A Ga-on-Si substitution in MnP-type NiSi [#62] (1-in-16 replacement) was studied in GGA-PBEsol, where its ΔE_sub equals 0.36 eV. Cl substituting for C in Ca2Si3C [R32] (1 in 4) was studied in PBEsol+D3(BJ) (remark: doubtful: it includes the strain energy of another functional's geometry), where its ΔE_sub equals -1.21 eV. Within r²SCAN, a P-on-C substitution (site 2 of 3) in zirconium tungsten carbide Zr2W2C3 [#160] (1-in-12 replacement) is found to have a ΔE_sub of 0.99 eV. A Hg-on-Sb substitution in GeSbScTe4 [#160] (1-in-4 replacement) was studied in rVV10, where its ΔE_sub equals 0.15 eV. A B-on-N substitution (next to 6 Zr) in hafnium zirconium nitride HfZr3N4 [#221] (1-in-16 replacement) was studied in GGA-PBEsol, where its ΔE_sub equals 2.56 eV. Within GGA-PBE, a Cr-on-Ti substitution (site 2 of 4) in CN5Ti6 [#10] (1-in-12 replacement) is found to have a ΔE_sub of 2.76 eV. Within PET-OMAD-S (machine-learned potential), Nb substituting for Zr in ZrTiSi4 [F222] (1 in 6) is found to have a ΔE_sub of -0.26 eV. A B-on-C substitution (site 4 of 4) in C4Ge2Si5Sn [#156] (1-in-12 replacement) was studied in GGA-PBE, where its ΔE_sub equals -0.60 eV. Within GGA-PBE, Fe substituting for Cu (12-fold site) in Cu2Sb [P4/nmm] (1 in 16) is found to have a ΔE_sub of 0.28 eV. I substituting for S (site 2 of 2) in Mo2SSe3 [P3m1] (1 in 6) was studied in LDA (remark: doubtful: it includes the strain energy of another functional's geometry), where its ΔE_sub equals 1.60 eV. Ga substituting for Ge (next to 3 S) in SnGeSSe [Pm] (1 in 8) was studied in rVV10, where its ΔE_sub equals 0.29 eV. Within LAK, a Zn-on-Ga substitution (site 2 of 2) in gallium aluminum nitride GaAlN2 [#156] (1-in-8 replacement) (remark: doubtful: it includes the strain energy of another functional's geometry) is found to have a ΔE_sub of 2.53 eV. Si substituting for P (next to 1 Al and 3 Ga) in AlInGa4P4As2 [Cm] (1 in 12) was studied in GGA-PBEsol, where its ΔE_sub equals 1.74 eV. S substituting for Se in NaInSe2 [R-3m] (1 in 14) was studied in RPBE (remark: doubtful: it includes the strain energy of another functional's geometry), where its ΔE_sub equals -0.13 eV. Within MACE-MPA-0+D3(BJ) (machine-learned potential), a P-on-Se substitution (site 2 of 4) in SSeW [#156] (1-in-12 replacement) is found to have a ΔE_sub of 0.97 eV. Within r²SCAN, Y substituting for Th in ThSbTe [P4/nmm] (1 in 8) is found to have a ΔE_sub of -0.50 eV.